Calculated properties

With r²SCAN+rVV10, we obtain for Ge(100)-(2×1), with one H on each dimer atom, after replacing 3.1 H per nm² by F (1.28 nm² cell) (remark: from a provisional projection) a mean ICOHP per F–Ge bond, added F with 1 Ge neighbours of -6.80 eV and a mean fluorine–germanium bond order (ICOBI) for added fluorine bound to 1 Ge of 0.67.